Calculated properties

formula & symmetry & functional & remark & energy of mixing from AlB3N2P2 and AlB3N2As2 in the Imm2 structure [meV/atom] \\
\hline
AlB3N2AsP & #8 & SCAN & doubtful: it includes the strain energy of another functional's geometry & 4.803 \\